Computed values

orthorhombic La4NiIn3 (Pmm2, No. 25) / r2SCAN / lowest optical phonon at the zone centre (negative if imaginary) -32.44 cm⁻¹
TlSe-type KInS2 (I4/mcm) / PET-OMAD-S (machine-learned potential) / lowest optical phonon at the zone centre (negative if imaginary) 71.67 cm⁻¹
trigonal HgZn5S5Se (P3m1, No. 156) / PBEsol / lowest optical phonon at the zone centre (negative if imaginary) 26.03 cm⁻¹
rhombohedral GaAl2BP4 (R3m, No. 160) / r2SCAN / lowest optical phonon at the zone centre (negative if imaginary) 80.60 cm⁻¹
trigonal Cd3Zn3S2Se4 (P3m1, No. 156), uniaxial [1-100] strain of +1.6% / HSE06 / lowest optical phonon at the zone centre (negative if imaginary) 25.86 cm⁻¹
monoclinic AsFCl2 (Cm, No. 8), pressurized to 6 GPa / SevenNet-0+D3(BJ) (machine-learned potential) (remark: doubtful: it relaxed to a cell whose proportions differ from the given one's by over 8%) / lowest optical phonon at the zone centre (negative if imaginary) 93.46 cm⁻¹
monoclinic LaSeO3Cl (P21/m, No. 11) / r2SCAN+D4 / lowest optical phonon at the zone centre (negative if imaginary) 35.14 cm⁻¹ / mean electronic relative permittivity 2.890 / long-wavelength refractive index (mean over directions) 1.700
cubic V2MnFe (Fm-3m, No. 225) / r2SCAN (remark: doubtful) / lowest optical phonon at the zone centre (negative if imaginary) 199.7 cm⁻¹
NbGaN2 (P3m1) / HSE06 / lowest optical phonon at the zone centre (negative if imaginary) 100.3 cm⁻¹
tetragonal MgYPd2 (P4/mmm, No. 123) / HSE06 / lowest optical phonon at the zone centre (negative if imaginary) 95.07 cm⁻¹
β-beryllium monoxide, uniaxial [100] strain of +1.5% / LDA / lowest optical phonon at the zone centre (negative if imaginary) 183.2 cm⁻¹ / mean electronic relative permittivity 3.018 / long-wavelength refractive index (mean over directions) 1.737; vs measured: unstrained BeO (bromellite (wurtzite type), P63mc): refractive index = 1.719 (at 589 nm); unstrained BeO (wurtzite, P63mc): electronic permittivity = 2.95
tetragonal Sr2AlO4 (I4/mmm, No. 139) / HSE06 / lowest optical phonon at the zone centre (negative if imaginary) 124.8 cm⁻¹
rhombohedral Ni2PtAg3Bi6 (R-3, No. 148) / r2SCAN / lowest optical phonon at the zone centre (negative if imaginary) 54.62 cm⁻¹
orthorhombic Ga3AlAs2Sb2 (Pmm2, No. 25), at the lattice parameters of Ga3AlP2Sb2 / HSE06 / lowest optical phonon at the zone centre (negative if imaginary) 53.07 cm⁻¹
hexagonal BaZnGa (P63/mmc, No. 194), at the lattice parameters of SrZnGa / PBEsol / lowest optical phonon at the zone centre (negative if imaginary) 72.99 cm⁻¹
1T-palladium diselenide, [0001]–[1-100] shear strain: +1.5% / PET-OMat-S (machine-learned potential) / lowest optical phonon at the zone centre (negative if imaginary) 119.2 cm⁻¹
InAlN2 (R3m), +0.8% biaxial strain in the (10-10) plane / r2SCAN / lowest optical phonon at the zone centre (negative if imaginary) 143.5 cm⁻¹ / mean lattice thermal conductivity at 300 K 78.43 W/(m K) / lattice thermal conductivity across the c axis at 300 K 86.19 W/(m K) / lattice thermal conductivity along the c axis at 300 K 62.89 W/(m K) / mean lattice thermal conductivity at 300 K with a single isotope of each element 79.27 W/(m K)
tetragonal MnInAl (P42/mmc, No. 131) / PBEsol (remark: not the ground state) / lowest optical phonon at the zone centre (negative if imaginary) 71.33 cm⁻¹
beta-elemental tin, uniaxial [100] strain of -3.6% / PBEsol / lowest optical phonon at the zone centre (negative if imaginary) 34.69 cm⁻¹ / electron-phonon coupling constant λ 0.816 / electrons' mean free path at 300 K 8.886 nm; vs measured: unstrained Sn (I41/amd): electron–phonon coupling constant = 0.72 (tunnelling)
antiperovskite Ti3InN, uniaxial [001] strain of +4.5% / AM05 / lowest optical phonon at the zone centre (negative if imaginary) 165.0 cm⁻¹
tetragonal CoIn2 (I4/mcm, No. 140) / HSE06 (remark: doubtful) / lowest optical phonon at the zone centre (negative if imaginary) 17.93 cm⁻¹
trigonal VTiSn2C4 (P3m1, No. 156), at the lattice parameters of HfTiSn2C4 / r2SCAN / lowest optical phonon at the zone centre (negative if imaginary) 64.83 cm⁻¹
trigonal Na3ClF2 (P-3m1, No. 164) / PBEsol / lowest optical phonon at the zone centre (negative if imaginary) 105.4 cm⁻¹ / mean electronic relative permittivity 2.199 / long-wavelength refractive index (mean over directions) 1.483 / birefringence (extraordinary less ordinary index) -0.025
orthorhombic CoSi (cobalt monosilicide) (Pnma, No. 62) / MACE-MPA-0 (machine-learned potential) / lowest optical phonon at the zone centre (negative if imaginary) 154.1 cm⁻¹